Ga-Zn-O in the amorphous phase (Ga:Zn at. ratio 1:1), 36 Zn atoms, defect-free, quenched sample 4; r2SCAN with semicore states (remark: such values missed their lab check; a learned potential made the glass); mean size of the quadrupole coupling C_Q of ⁶⁷Zn (over all): 22.2 MHz; mean size of the quadrupole coupling C_Q of ⁶⁷Zn (over the 27 bonded to 4 O): 22.8 MHz; mean size of the quadrupole coupling C_Q of ⁶⁷Zn (over the 8 bonded to 5 O): 20.9 MHz